Simulation summary

* CsCl-type AlFe (110), film thickness 8.0 Å: GGA-PBEsol specific surface energy 2.22 J/m²
* FeSi-type OsSi (P213), (001) surface, 4.8 Å film: SevenNet-0+D3(BJ) (machine-learned potential) specific surface energy 2.86 J/m²